First-principles data

[GGA-PBEsol] Y₂Pt₆Si [#166], (0001) face, d_slab = 5.8 Å: mean density of states in a window of roughly ±0.2 eV centred on EF = 0.564 states/eV per atom
[HSE03] YHf₄Ru₅ [#123], (110) face, d_slab = 6.9 Å (remark: doubtful: it includes the strain energy of another functional's geometry): surface energy = 2.49 J m⁻²